## Ni$_3$Cu$_6$Ag$_2$Au$_2$Al$_6$ (I4/mmm, no. 139)
DFT (r2SCAN) results
net magnetization: 0.00 μB/atom